compound & symmetry & functional & result \\
\hline
InGaAlN3 & P3m1, no. 156 & PET-MAD-S 1.6 (machine-learned potential) & formation energy -0.72 eV per atom \\
YSc2AlN4 & Cmme & DFT (PBE) & calculated band gap 0.40 eV \\